Simulation summary

| crystal | space group | system | method | density of states within about 0.2 eV of the Fermi level [states/eV per atom] |
|---|---|---|---|---|
| fluorite-type CoSi2 | Fm-3m | (311) surface, 6.4 Å film | PBEsol | 0.532 |